DFT results

ThCr2Si2-type BaCu2S2, element: Cu | PBEsol, harmonic | lowest Γ-point optical phonon frequency (PBEsol, negative if imaginary): 78 cm⁻¹ | PBEsol wavenumber of the highest mode at q = 0 with no LO-TO correction: 301 cm⁻¹ | PBEsol frequency of the softest cell-doubling mode (negative values denote imaginary modes): 54 cm⁻¹ | PBEsol minimum phonon frequency ω_min (negative if imaginary, otherwise set to 0): 0 cm⁻¹ | PBEsol highest phonon frequency ω_max: 301 cm⁻¹ | mean vibrational frequency calculated with the PBEsol functional: 150 cm⁻¹
rhombohedral B1 Ca2 Cl1 N2 [No. 166] | PBEsol, harmonic | lowest Γ-point optical phonon frequency (PBEsol, negative if imaginary): 77 cm⁻¹ | PBEsol wavenumber of the highest mode at q = 0 with no LO-TO correction: 1757 cm⁻¹ | PBEsol frequency of the softest cell-doubling mode (negative values denote imaginary modes): 41 cm⁻¹ | PBEsol minimum phonon frequency ω_min (negative if imaginary, otherwise set to 0): 0 cm⁻¹ | PBEsol highest phonon frequency ω_max: 1814 cm⁻¹ | mean vibrational frequency calculated with the PBEsol functional: 391 cm⁻¹